Simulation summary

Calculations on trigonal ZrTi2Ni3Si3 (space group P3m1, No. 156) ((0001) biaxial strain, ε = -1.5%) with GGA-PBEsol (remark: doubtful) yield a static relative permittivity of 27. In the lab, unstrained As2Te3 (monoclinic, C2/m) shows a band gap of 1.0 eV (0 K). With HSE06+D3(BJ), we obtain for beta-As2Te3 (space group R-3m) (+1.6% biaxial strain in the (0001) plane, other dimensions held) a calculated minimum direct band gap of 0.273 eV, a strain energy E_s of 5.659 meV/atom and a direction-averaged in-plane stress σ_ip (positive for tension) of 2.101 GPa. Calculations on cubic MnF3 (space group Pm-3m, No. 221) with r²SCAN yield a total magnetic moment per atom of 1.0 Bohr magnetons per atom. With r²SCAN, we obtain for tetragonal Pd7Pb (space group I4/mmm, No. 139) a D_calc of 12.47 g cm⁻³, a mean nearest-neighbor separation of 2.785 Å, a lattice parameter a of 4.009 Å, a unit-cell parameter c of 15.78 Å and a Pb-site bond length averaged over the 12 nearest neighbours of 2.844 Å.